With DFT (r2SCAN), we obtain for intermetallic Ba4Mg4CuAg3 (I4mm) a density of 4.541 g cm⁻³, a ⟨dNN⟩ of 3.032 Å, a unit cell dimension a of 6.518 Å, a c-axis lattice parameter of 17.79 Å, an avg. distance from Cu to its 4 NNs of 2.757 Å and an avg. distance from Ag to its 4 NNs of 2.882 Å.